DFT results

Calculations on RbCuTiN2 (P-4m2) with PET-OMat-S (machine-learned potential) yield a minimum optical phonon frequency ω_min at the Γ point (imaginary modes negative) of 62.74 cm-1.